First-principles data

PET-OMat-S (machine-learned potential) predicts that a chlorine-for-bromine substitution in Tl₅Te₂Br (space group I4/mcm) (1 of 4 replaced) has a substitution energy of -0.27 eV.

r2SCAN+rVV10 predicts that an iodine-for-selenium substitution (site 1 of 3) in Rb₂Sb₂SSe₃ (space group P1) (1 of 12 replaced) (remark: doubtful: it includes the strain energy of another functional's geometry) has a substitution energy of 0.00 eV.

r²SCAN predicts that a palladium-for-silver substitution in Ca₃Ag₂Al₇ (space group R3̄m) (1 of 8 replaced) has a substitution energy of -1.35 eV.

SevenNet-l3i5 (machine-learned potential) gives an oxygen-for-fluorine substitution (2-fold site) in Rb₂TiF₅ (space group P4/mmm) (1 of 20 replaced) a substitution energy of -0.38 eV.